ωB97M-V/SMD//B3LYP-D4 predicts that the splitting of the silicon–hydrogen bond of SiH(GeH3)2–H (a cluster mimicking SiGe) by the NH2O⁻ anion in water (3 further explicit waters, etchant at 1 mol/L, associative path) (remark: this method missed its lab check) has a gas-phase electronic term ΔE‡_gas of the Gibbs energy of activation at 25 °C of -10.3 kJ/mol, a continuum solvation contribution to the Gibbs energy of activation at 25 °C of 34.5 kJ/mol, a zero-point vibrational energy (ZPVE) contribution to the Gibbs energy of activation at 25 °C of -2.5 kJ/mol, a thermal enthalpy contribution to the Gibbs free energy of activation at 25 °C of 0.5 kJ/mol and a -TΔS term in the Gibbs free energy barrier at 25 °C of 52.7 kJ/mol.
ωB97M-V/SMD//B3LYP-D4 gives the aqueous cleavage of the Si-Ge bond of SiH-Ge at a corner of a ten-atom cage cut from silicon and capped with H, as on a (111) face, with Si elsewhere (a cluster model of SiGe) by HF (3 further explicit waters, etchant at 1 mol/L, associative path) (remark: this method missed its lab check; rough, as its top isn't a saddle; ωB97M-V's barriers for Ge and SiGe are far above those from measured etch rates) a gas-phase electronic term ΔE‡_gas of the Gibbs energy of activation at 25 °C of 116.6 kJ/mol, a continuum solvation contribution to the Gibbs energy of activation at 25 °C of -56.9 kJ/mol, a zero-point vibrational energy (ZPVE) contribution to the Gibbs energy of activation at 25 °C of 0.9 kJ/mol, a thermal enthalpy contribution to the Gibbs free energy of activation at 25 °C of 1.1 kJ/mol and a -TΔS term in the Gibbs free energy barrier at 25 °C of 50.0 kJ/mol.
ωB97M-V/SMD//B3LYP-D4 predicts that the Hf-O bond-breaking reaction in wet etching of Hf silicate by aqueous HCl (cluster model Hf(OSiH3)2(OH)-OSiH3) (3 further explicit waters, etchant at 1 mol/L, its parts already together, a path on which the metal first binds the new group) (remark: this method missed its lab check; the metal has fewer neighbors than in many solids, so may react far more easily than its film; the metal may hold too few waters; ωB97M-V's barriers on metals are below measured ones; forms with a further bridge, which can be much lower, were left out) has a gas-phase electronic term ΔE‡_gas of the Gibbs energy of activation at 25 °C of 51.6 kJ/mol, a continuum solvation contribution to the Gibbs energy of activation at 25 °C of 1.4 kJ/mol, a zero-point vibrational energy (ZPVE) contribution to the Gibbs energy of activation at 25 °C of 1.0 kJ/mol, a thermal enthalpy contribution to the Gibbs free energy of activation at 25 °C of -2.4 kJ/mol and a -TΔS term in the Gibbs free energy barrier at 25 °C of 10.7 kJ/mol.
ωB97M-V/SMD//B3LYP-D4 predicts that Si–O bond cleavage in Si(OSiH3)2F-OSiH3 (SiO2 cluster model) by HO2⁻ in aqueous solution with the anion's O–O bond left intact (3 further explicit waters, etchant at 1 mol/L, associative path) (remark: this method missed its lab check; another of the molecules may react from a side branch more easily) has a gas-phase electronic term ΔE‡_gas of the Gibbs energy of activation at 25 °C of 40.3 kJ/mol, a continuum solvation contribution to the Gibbs energy of activation at 25 °C of 27.6 kJ/mol, a zero-point vibrational energy (ZPVE) contribution to the Gibbs energy of activation at 25 °C of -2.3 kJ/mol, a thermal enthalpy contribution to the Gibbs free energy of activation at 25 °C of -2.3 kJ/mol and a -TΔS term in the Gibbs free energy barrier at 25 °C of 4.3 kJ/mol.
ωB97M-V/SMD//B3LYP-D4 gives HF2⁻-mediated Si–Ge bond scission in the SiGe model cluster SiF3-Ge(GeH3)3 in water (3 further explicit waters, etchant at 1 mol/L, associative path) (remark: this method missed its lab check; rough, as its top isn't a saddle; ωB97M-V's barriers for Ge and SiGe are far above those from measured etch rates) a gas-phase electronic term ΔE‡_gas of the Gibbs energy of activation at 25 °C of -53.5 kJ/mol, a continuum solvation contribution to the Gibbs energy of activation at 25 °C of 23.2 kJ/mol, a zero-point vibrational energy (ZPVE) contribution to the Gibbs energy of activation at 25 °C of 5.0 kJ/mol, a thermal enthalpy contribution to the Gibbs free energy of activation at 25 °C of 1.1 kJ/mol and a -TΔS term in the Gibbs free energy barrier at 25 °C of 55.3 kJ/mol.
ωB97M-V/SMD//B3LYP-D4 gives OH⁻-mediated Si–O bond scission in the SiO2 model cluster Si(OSiH3)(OH)2-OSiH3 in water (2 further explicit waters, etchant at 1 mol/L, associative path) (remark: this method missed its lab check) a gas-phase electronic term ΔE‡_gas of the Gibbs energy of activation at 25 °C of 27.3 kJ/mol, a continuum solvation contribution to the Gibbs energy of activation at 25 °C of 21.1 kJ/mol, a zero-point vibrational energy (ZPVE) contribution to the Gibbs energy of activation at 25 °C of -1.0 kJ/mol, a thermal enthalpy contribution to the Gibbs free energy of activation at 25 °C of -3.5 kJ/mol and a -TΔS term in the Gibbs free energy barrier at 25 °C of 9.6 kJ/mol.
ωB97M-V/SMD//B3LYP-D4 gives the hydrolysis of the Si-Si bond in Si(SiH3)(OH)2-SiH3 (a cluster model of silicon) in aqueous solution (no further explicit waters, etchant at 1 mol/L, direct path with no adduct) (remark: this method missed its lab check) a gas-phase electronic term ΔE‡_gas of the Gibbs energy of activation at 25 °C of 129.5 kJ/mol, a continuum solvation contribution to the Gibbs energy of activation at 25 °C of -26.5 kJ/mol, a zero-point vibrational energy (ZPVE) contribution to the Gibbs energy of activation at 25 °C of 5.8 kJ/mol, a thermal enthalpy contribution to the Gibbs free energy of activation at 25 °C of -3.2 kJ/mol and a -TΔS term in the Gibbs free energy barrier at 25 °C of 29.3 kJ/mol.
ωB97M-V/SMD//B3LYP-D4 gives aqueous Ge–Si hydrolysis (cluster: GeH(SiH3)2-SiH3, model for: SiGe, reagent: H2O, assisting species: NH3) (3 further explicit waters, etchant at 1 mol/L, direct path with no adduct) (remark: this method missed its lab check; ωB97M-V's barriers for Ge and SiGe are far above those from measured etch rates) a gas-phase electronic term ΔE‡_gas of the Gibbs energy of activation at 25 °C of 139.8 kJ/mol, a continuum solvation contribution to the Gibbs energy of activation at 25 °C of -23.9 kJ/mol, a zero-point vibrational energy (ZPVE) contribution to the Gibbs energy of activation at 25 °C of 6.3 kJ/mol, a thermal enthalpy contribution to the Gibbs free energy of activation at 25 °C of -1.4 kJ/mol and a -TΔS term in the Gibbs free energy barrier at 25 °C of 57.4 kJ/mol.
ωB97M-V/SMD//B3LYP-D4 predicts that the aqueous cleavage of the Si-N bond of SiF2-NH in the ring SiF2NH(SiH2NH)3 (a cluster model of silicon nitride) by OH⁻ (3 further explicit waters, etchant at 1 mol/L, associative path) (remark: this method missed its lab check; ωB97M-V's Si-N barriers are far below those from measured etch rates) has a gas-phase electronic term ΔE‡_gas of the Gibbs energy of activation at 25 °C of 94.6 kJ/mol, a continuum solvation contribution to the Gibbs energy of activation at 25 °C of -15.5 kJ/mol, a zero-point vibrational energy (ZPVE) contribution to the Gibbs energy of activation at 25 °C of -13.2 kJ/mol, a thermal enthalpy contribution to the Gibbs free energy of activation at 25 °C of 2.1 kJ/mol and a -TΔS term in the Gibbs free energy barrier at 25 °C of -7.7 kJ/mol.
ωB97M-V/SMD//B3LYP-D4 gives aqueous Si-Si hydrolysis in SiGe modeled as the Si(OH)3-Si(SiH3)2GeH3 cluster (3 further explicit waters, in pure water, associative path) (remark: this method missed its lab check) a gas-phase electronic term ΔE‡_gas of the Gibbs energy of activation at 25 °C of 88.4 kJ/mol, a continuum solvation contribution to the Gibbs energy of activation at 25 °C of -52.3 kJ/mol, a zero-point vibrational energy (ZPVE) contribution to the Gibbs energy of activation at 25 °C of -11.5 kJ/mol, a thermal enthalpy contribution to the Gibbs free energy of activation at 25 °C of -0.5 kJ/mol and a -TΔS term in the Gibbs free energy barrier at 25 °C of 46.2 kJ/mol.
ωB97M-V/SMD//B3LYP-D4 gives the reaction of the F⁻ ion with SiH(SiH3)2-H (a cluster model of Si) in water that breaks the Si-H bond (6 further explicit waters, etchant at 1 mol/L, associative path) (remark: this method missed its lab check) a gas-phase electronic term ΔE‡_gas of the Gibbs energy of activation at 25 °C of 21.4 kJ/mol, a continuum solvation contribution to the Gibbs energy of activation at 25 °C of 38.9 kJ/mol, a zero-point vibrational energy (ZPVE) contribution to the Gibbs energy of activation at 25 °C of -4.0 kJ/mol, a thermal enthalpy contribution to the Gibbs free energy of activation at 25 °C of 1.3 kJ/mol and a -TΔS term in the Gibbs free energy barrier at 25 °C of 49.4 kJ/mol.
ωB97M-V/SMD//B3LYP-D4 predicts that Y-O bond breaking by HF(aq) in Y2O3 modeled as an Y(OH)2(H2O)-OY(OH)2(H2O) cluster (3 further explicit waters, etchant at 1 mol/L, a path on which the metal first binds the new group) (remark: this method missed its lab check; the metal has fewer neighbors than in many solids, so may react far more easily than its film; the metal may hold too few waters; ωB97M-V's barriers on metals are below measured ones; forms with a further bridge, which can be much lower, were left out) has a gas-phase electronic term ΔE‡_gas of the Gibbs energy of activation at 25 °C of 36.3 kJ/mol, a continuum solvation contribution to the Gibbs energy of activation at 25 °C of -4.0 kJ/mol, a zero-point vibrational energy (ZPVE) contribution to the Gibbs energy of activation at 25 °C of 2.6 kJ/mol, a thermal enthalpy contribution to the Gibbs free energy of activation at 25 °C of -6.5 kJ/mol and a -TΔS term in the Gibbs free energy barrier at 25 °C of 15.5 kJ/mol.
ωB97M-V/SMD//B3LYP-D4 gives Sn-N scission by HCl at an oxidized Sn nitride surface (aqueous, cluster model SnF3-NHSn(OH)3) (3 further explicit waters, etchant at 1 mol/L, its parts already together, a path on which the metal first binds the new group) (remark: this method missed its lab check; rough, as its top isn't a saddle; the metal has fewer neighbors than in many solids, so may react far more easily than its film; the metal may hold too few waters; ωB97M-V's barriers on metals are below measured ones; forms with a further bridge, which can be much lower, were left out) a gas-phase electronic term ΔE‡_gas of the Gibbs energy of activation at 25 °C of 75.1 kJ/mol, a continuum solvation contribution to the Gibbs energy of activation at 25 °C of 26.2 kJ/mol, a zero-point vibrational energy (ZPVE) contribution to the Gibbs energy of activation at 25 °C of -4.5 kJ/mol, a thermal enthalpy contribution to the Gibbs free energy of activation at 25 °C of -0.2 kJ/mol and a -TΔS term in the Gibbs free energy barrier at 25 °C of -0.1 kJ/mol.
ωB97M-V/SMD//B3LYP-D4 predicts that Si-H cleavage by HF2⁻(aq) in SiH(SiH3)(OH)-H (cluster model for Si) (3 further explicit waters, etchant at 1 mol/L, associative path) (remark: this method missed its lab check) has a gas-phase electronic term ΔE‡_gas of the Gibbs energy of activation at 25 °C of -43.9 kJ/mol, a continuum solvation contribution to the Gibbs energy of activation at 25 °C of 35.1 kJ/mol, a zero-point vibrational energy (ZPVE) contribution to the Gibbs energy of activation at 25 °C of 11.2 kJ/mol, a thermal enthalpy contribution to the Gibbs free energy of activation at 25 °C of -1.8 kJ/mol and a -TΔS term in the Gibbs free energy barrier at 25 °C of 53.7 kJ/mol.
ωB97M-V/SMD//B3LYP-D4 gives the aqueous cleavage of the Ga-O bond of Ga(OH)2(H2O)-OIn(OH)2(H2O) (a cluster model of an oxide of In, Ga, Zn or Sn, such as IGZO or ITO) by oxalic acid (3 further explicit waters, etchant at 1 mol/L, a path on which the metal first binds the new group) (remark: this method missed its lab check; the metal has fewer neighbors than in many solids, so may react far more easily than its film; the metal may hold too few waters; ωB97M-V's barriers on metals are below measured ones; forms with a further bridge, which can be much lower, were left out) a gas-phase electronic term ΔE‡_gas of the Gibbs energy of activation at 25 °C of 36.3 kJ/mol, a continuum solvation contribution to the Gibbs energy of activation at 25 °C of 32.5 kJ/mol, a zero-point vibrational energy (ZPVE) contribution to the Gibbs energy of activation at 25 °C of -12.2 kJ/mol, a thermal enthalpy contribution to the Gibbs free energy of activation at 25 °C of 1.5 kJ/mol and a -TΔS term in the Gibbs free energy barrier at 25 °C of -3.6 kJ/mol.
ωB97M-V/SMD//B3LYP-D4 predicts that the aqueous oxidation of the Ge-H bond of Ge(GeH3)3-H (a cluster model of germanium) by peracetic acid with HF (3 further explicit waters, etchant at 1 mol/L, its parts already together, one-step oxidation) (remark: this method missed its lab check; B3LYP-D4 and ωB97M-V disagree, so the saddle may be misplaced; probably too high, as this functional overestimates saddles with a long O-O bond; ωB97M-V's barriers for Ge and SiGe are far above those from measured etch rates) has a gas-phase electronic term ΔE‡_gas of the Gibbs energy of activation at 25 °C of 89.7 kJ/mol, a continuum solvation contribution to the Gibbs energy of activation at 25 °C of -19.3 kJ/mol, a zero-point vibrational energy (ZPVE) contribution to the Gibbs energy of activation at 25 °C of -4.8 kJ/mol, a thermal enthalpy contribution to the Gibbs free energy of activation at 25 °C of 3.6 kJ/mol and a -TΔS term in the Gibbs free energy barrier at 25 °C of 47.6 kJ/mol.
ωB97M-V/SMD//B3LYP-D4 predicts that H2PO4⁻-mediated Zr–O bond scission in the ZrO2 model cluster Zr(OH)3-OZr(OH)3 in water (3 further explicit waters, etchant at 1 mol/L, a path on which the metal first binds the new group) (remark: this method missed its lab check; the metal has fewer neighbors than in many solids, so may react far more easily than its film; the metal may hold too few waters; ωB97M-V's barriers on metals are below measured ones; forms with a further bridge, which can be much lower, were left out) has a gas-phase electronic term ΔE‡_gas of the Gibbs energy of activation at 25 °C of 25.5 kJ/mol, a continuum solvation contribution to the Gibbs energy of activation at 25 °C of 32.2 kJ/mol, a zero-point vibrational energy (ZPVE) contribution to the Gibbs energy of activation at 25 °C of -8.7 kJ/mol, a thermal enthalpy contribution to the Gibbs free energy of activation at 25 °C of 0.3 kJ/mol and a -TΔS term in the Gibbs free energy barrier at 25 °C of -3.1 kJ/mol.
ωB97M-V/SMD//B3LYP-D4 predicts that the GeH2(SiH3)-SiH3 + H2O2 reaction in water (Ge–Si bond oxidation, cluster model of SiGe) (2 further explicit waters, etchant at 1 mol/L, multistep oxidation) (remark: this method missed its lab check; ωB97M-V's barriers for Ge and SiGe are far above those from measured etch rates) has a gas-phase electronic term ΔE‡_gas of the Gibbs energy of activation at 25 °C of 133.1 kJ/mol, a continuum solvation contribution to the Gibbs energy of activation at 25 °C of -42.6 kJ/mol, a zero-point vibrational energy (ZPVE) contribution to the Gibbs energy of activation at 25 °C of -1.5 kJ/mol, a thermal enthalpy contribution to the Gibbs free energy of activation at 25 °C of -2.0 kJ/mol and a -TΔS term in the Gibbs free energy barrier at 25 °C of 52.9 kJ/mol.
ωB97M-V/SMD//B3LYP-D4 predicts that the aqueous-phase reaction of HO2⁻ with the silicon cluster model Si(SiH3)F2-SiH3 that breaks the Si–Si bond but not the O–O bond (3 further explicit waters, etchant at 1 mol/L, associative path) (remark: this method missed its lab check; another of the molecules may react from a side branch more easily) has a gas-phase electronic term ΔE‡_gas of the Gibbs energy of activation at 25 °C of 83.6 kJ/mol, a continuum solvation contribution to the Gibbs energy of activation at 25 °C of -7.0 kJ/mol, a zero-point vibrational energy (ZPVE) contribution to the Gibbs energy of activation at 25 °C of -16.7 kJ/mol, a thermal enthalpy contribution to the Gibbs free energy of activation at 25 °C of 0.4 kJ/mol and a -TΔS term in the Gibbs free energy barrier at 25 °C of 0.5 kJ/mol.
ωB97M-V/SMD//B3LYP-D4 gives the aqueous oxidation of the Si-H bond of Si(SiH3)3-H (a cluster model of silicon) by HO2⁻ (4 further explicit waters, etchant at 1 mol/L, multistep oxidation) (remark: this method missed its lab check; probably too high, as this functional overestimates saddles with a long O-O bond) a gas-phase electronic term ΔE‡_gas of the Gibbs energy of activation at 25 °C of -19.8 kJ/mol, a continuum solvation contribution to the Gibbs energy of activation at 25 °C of 69.2 kJ/mol, a zero-point vibrational energy (ZPVE) contribution to the Gibbs energy of activation at 25 °C of -1.8 kJ/mol, a thermal enthalpy contribution to the Gibbs free energy of activation at 25 °C of 3.8 kJ/mol and a -TΔS term in the Gibbs free energy barrier at 25 °C of 45.3 kJ/mol.
ωB97M-V/SMD//B3LYP-D4 gives the aqueous cleavage of the In-O bond of [In(OH)3-OSi(OH)3]⁻ (a cluster model of a silicate of In) by HF (3 further explicit waters, etchant at 1 mol/L, a path on which the metal first binds the new group) (remark: this method missed its lab check; the metal has fewer neighbors than in many solids, so may react far more easily than its film; the metal may hold too few waters; ωB97M-V's barriers on metals are below measured ones; forms with a further bridge, which can be much lower, were left out) a gas-phase electronic term ΔE‡_gas of the Gibbs energy of activation at 25 °C of 69.4 kJ/mol, a continuum solvation contribution to the Gibbs energy of activation at 25 °C of -19.7 kJ/mol, a zero-point vibrational energy (ZPVE) contribution to the Gibbs energy of activation at 25 °C of -22.1 kJ/mol, a thermal enthalpy contribution to the Gibbs free energy of activation at 25 °C of -2.8 kJ/mol and a -TΔS term in the Gibbs free energy barrier at 25 °C of 5.9 kJ/mol.
ωB97M-V/SMD//B3LYP-D4 gives hydrolysis of the Ge–Si bond in the SiGe cluster model Ge(SiH3)(OH)2-SiH3 by H2O in aqueous solution (2 further explicit waters, in pure water, direct path with no adduct) (remark: this method missed its lab check; ωB97M-V's barriers for Ge and SiGe are far above those from measured etch rates) a gas-phase electronic term ΔE‡_gas of the Gibbs energy of activation at 25 °C of 119.0 kJ/mol, a continuum solvation contribution to the Gibbs energy of activation at 25 °C of -3.6 kJ/mol, a zero-point vibrational energy (ZPVE) contribution to the Gibbs energy of activation at 25 °C of 3.3 kJ/mol, a thermal enthalpy contribution to the Gibbs free energy of activation at 25 °C of -2.9 kJ/mol and a -TΔS term in the Gibbs free energy barrier at 25 °C of 48.0 kJ/mol.
ωB97M-V/SMD//B3LYP-D4 gives Ge-Ge bond cleavage in Ge(GeH3)(OH)F-GeH3 (a cluster model of germanium) by OH⁻ in aqueous solution (3 further explicit waters, etchant at 1 mol/L, associative path) (remark: this method missed its lab check; ωB97M-V's barriers for Ge and SiGe are far above those from measured etch rates) a gas-phase electronic term ΔE‡_gas of the Gibbs energy of activation at 25 °C of 63.5 kJ/mol, a continuum solvation contribution to the Gibbs energy of activation at 25 °C of 34.5 kJ/mol, a zero-point vibrational energy (ZPVE) contribution to the Gibbs energy of activation at 25 °C of -17.4 kJ/mol, a thermal enthalpy contribution to the Gibbs free energy of activation at 25 °C of -1.4 kJ/mol and a -TΔS term in the Gibbs free energy barrier at 25 °C of 0.7 kJ/mol.
ωB97M-V/SMD//B3LYP-D4 gives the AlCl2(H2O)-AsH2 + H2O2 reaction in water (Al–As bond oxidation, cluster model of AlAs) (3 further explicit waters, etchant at 1 mol/L, multistep oxidation) (remark: this method missed its lab check; B3LYP-D4 and ωB97M-V disagree, so the saddle may be misplaced; probably too high, as this functional overestimates saddles with a long O-O bond; the metal has fewer neighbors than in many solids, so may react far more easily than its film; the metal may hold too few waters; ωB97M-V's barriers on metals are below measured ones) a gas-phase electronic term ΔE‡_gas of the Gibbs energy of activation at 25 °C of 68.7 kJ/mol, a continuum solvation contribution to the Gibbs energy of activation at 25 °C of 14.6 kJ/mol, a zero-point vibrational energy (ZPVE) contribution to the Gibbs energy of activation at 25 °C of -1.3 kJ/mol, a thermal enthalpy contribution to the Gibbs free energy of activation at 25 °C of -2.9 kJ/mol and a -TΔS term in the Gibbs free energy barrier at 25 °C of 7.1 kJ/mol.
ωB97M-V/SMD//B3LYP-D4 predicts that aqueous H2O attack on the Si-O bond of the Si(CH2CH2CF3)(CH3)2-OSiH3 cluster (silylated oxide or low-k film model) (3 further explicit waters, in pure water, associative path) (remark: this method missed its lab check) has a gas-phase electronic term ΔE‡_gas of the Gibbs energy of activation at 25 °C of 94.7 kJ/mol, a continuum solvation contribution to the Gibbs energy of activation at 25 °C of -8.7 kJ/mol, a zero-point vibrational energy (ZPVE) contribution to the Gibbs energy of activation at 25 °C of 8.7 kJ/mol, a thermal enthalpy contribution to the Gibbs free energy of activation at 25 °C of -2.3 kJ/mol and a -TΔS term in the Gibbs free energy barrier at 25 °C of 53.6 kJ/mol.
ωB97M-V/SMD//B3LYP-D4 gives the attack of aqueous F⁻ that breaks the Si–Si bond of the SiGe cluster model SiF3-Si(SiH3)2GeH3 (3 further explicit waters, etchant at 1 mol/L, associative path) (remark: this method missed its lab check; the vibrations don't confirm a saddle) a gas-phase electronic term ΔE‡_gas of the Gibbs energy of activation at 25 °C of 47.3 kJ/mol, a continuum solvation contribution to the Gibbs energy of activation at 25 °C of -10.5 kJ/mol, a zero-point vibrational energy (ZPVE) contribution to the Gibbs energy of activation at 25 °C of 0.3 kJ/mol, a thermal enthalpy contribution to the Gibbs free energy of activation at 25 °C of -6.1 kJ/mol and a -TΔS term in the Gibbs free energy barrier at 25 °C of 10.1 kJ/mol.
ωB97M-V/SMD//B3LYP-D4 gives the attack of HF2⁻ in water that breaks the Si-Si bond of Si(OSiH3)(SiH3)2-SiH3 (a model cluster for native-oxide-covered silicon) (3 further explicit waters, etchant at 1 mol/L, associative path) (remark: this method missed its lab check) a gas-phase electronic term ΔE‡_gas of the Gibbs energy of activation at 25 °C of -49.5 kJ/mol, a continuum solvation contribution to the Gibbs energy of activation at 25 °C of 63.9 kJ/mol, a zero-point vibrational energy (ZPVE) contribution to the Gibbs energy of activation at 25 °C of 4.9 kJ/mol, a thermal enthalpy contribution to the Gibbs free energy of activation at 25 °C of 0.8 kJ/mol and a -TΔS term in the Gibbs free energy barrier at 25 °C of 54.1 kJ/mol.
ωB97M-V/SMD//B3LYP-D4 predicts that the acid hydrolysis of the Si-H bond of SiH(GeH3)2-H (a cluster model of SiGe) with H3O⁺ in aqueous solution (3 further explicit waters, etchant at 1 mol/L, direct path with no adduct) (remark: this method missed its lab check; probably too high, as the hydronium must stay beside the bond) has a gas-phase electronic term ΔE‡_gas of the Gibbs energy of activation at 25 °C of 80.3 kJ/mol, a continuum solvation contribution to the Gibbs energy of activation at 25 °C of 0.6 kJ/mol, a zero-point vibrational energy (ZPVE) contribution to the Gibbs energy of activation at 25 °C of 1.2 kJ/mol, a thermal enthalpy contribution to the Gibbs free energy of activation at 25 °C of -1.4 kJ/mol and a -TΔS term in the Gibbs free energy barrier at 25 °C of 55.3 kJ/mol.
ωB97M-V/SMD//B3LYP-D4 predicts that Ti-N scission by HCl at an oxidized Ti nitride surface (aqueous, cluster model TiF3-NH2) (3 further explicit waters, etchant at 1 mol/L, its parts already together, a path on which the metal first binds the new group) (remark: this method missed its lab check; the metal has fewer neighbors than in many solids, so may react far more easily than its film; the metal may hold too few waters; ωB97M-V's barriers on metals are below measured ones) has a gas-phase electronic term ΔE‡_gas of the Gibbs energy of activation at 25 °C of 39.2 kJ/mol, a continuum solvation contribution to the Gibbs energy of activation at 25 °C of 32.3 kJ/mol, a zero-point vibrational energy (ZPVE) contribution to the Gibbs energy of activation at 25 °C of -5.0 kJ/mol, a thermal enthalpy contribution to the Gibbs free energy of activation at 25 °C of 0.7 kJ/mol and a -TΔS term in the Gibbs free energy barrier at 25 °C of -2.7 kJ/mol.
ωB97M-V/SMD//B3LYP-D4 predicts that the aqueous cleavage of the Si-Si bond of Si(OH)-Si across the dimer of a nine-atom cage cut from Si(100) and capped with H (a cluster model of silicon) by F⁻ (3 further explicit waters, etchant at 1 mol/L, associative path) (remark: this method missed its lab check) has a gas-phase electronic term ΔE‡_gas of the Gibbs energy of activation at 25 °C of -126.3 kJ/mol, a continuum solvation contribution to the Gibbs energy of activation at 25 °C of 110.4 kJ/mol, a zero-point vibrational energy (ZPVE) contribution to the Gibbs energy of activation at 25 °C of -4.4 kJ/mol and a thermal enthalpy contribution to the Gibbs free energy of activation at 25 °C of -1.7 kJ/mol.
ωB97M-V/SMD//B3LYP-D4 gives the aqueous cleavage of the Ti-O bond of Ti(OH)2F-OTi(OH)3 (a cluster model of TiO2) by H2O2 (keeping its O-O bond) (3 further explicit waters, etchant at 1 mol/L, a path on which the metal first binds the new group) (remark: this method missed its lab check; the metal has fewer neighbors than in many solids, so may react far more easily than its film; the metal may hold too few waters; ωB97M-V's barriers on metals are below measured ones; forms with a further bridge, which can be much lower, were left out) a gas-phase electronic term ΔE‡_gas of the Gibbs energy of activation at 25 °C of 7.8 kJ/mol, a continuum solvation contribution to the Gibbs energy of activation at 25 °C of 51.6 kJ/mol, a zero-point vibrational energy (ZPVE) contribution to the Gibbs energy of activation at 25 °C of -10.1 kJ/mol and a -TΔS term in the Gibbs free energy barrier at 25 °C of 2.7 kJ/mol.
ωB97M-V/SMD//B3LYP-D4 gives the aqueous cleavage of the Si-F bond of Si(SiH3)3-F (a cluster model of silicon after a halogen's etch) by HO2⁻ (keeping its O-O bond) (3 further explicit waters, etchant at 1 mol/L, associative path) (remark: this method missed its lab check; another of the molecules may react from a side branch more easily) a gas-phase electronic term ΔE‡_gas of the Gibbs energy of activation at 25 °C of 24.9 kJ/mol, a continuum solvation contribution to the Gibbs energy of activation at 25 °C of 6.7 kJ/mol, a zero-point vibrational energy (ZPVE) contribution to the Gibbs energy of activation at 25 °C of 0.1 kJ/mol, a thermal enthalpy contribution to the Gibbs free energy of activation at 25 °C of -2.3 kJ/mol and a -TΔS term in the Gibbs free energy barrier at 25 °C of 6.0 kJ/mol.